{"formula": "Nb3V2Mo3", "sg": "Immm", "xc": "DFT (r2SCAN)", "shear modulus G [GPa]": 75.0, "Young's modulus E [GPa]": 201, "lateral contraction ratio ν": 0.34, "ρ_calc [g/cm^3]": 8.74, "bulk modulus of elasticity [GPa]": 212, "AU": 0.66}
{"formula": "Ba₃CaPdO₆", "sg": "R3̄c", "xc": "DFT (r2SCAN)", "shear modulus G [GPa]": 52.3, "Young's modulus E [GPa]": 134, "lateral contraction ratio ν": 0.28, "ρ_calc [g/cm^3]": 6.13, "bulk modulus of elasticity [GPa]": 102, "AU": 0.13}